| Compound | Symmetry | Theory | Average volume per atom [Å³/atom] |
|---|---|---|---|
| Mg2ZnSe2Te | I-4m2 | PBEsol | 27.0 |